DFT results

At the rev-vdW-DF2 level, CH3CH2O on the (111) surface of rhodium precovered with 9.9 CO species per nm² (1.01 nm² surface supercell) shows a shortest interfacial O–Rh bond, adsorbate O to surface Rh of 2.08 Å, a r(C–H) within the adsorbate of 1.10 Å, an internal C-C bond length of the adsorbate of 1.51 Å and a r(C–O) within the adsorbate of 1.47 Å.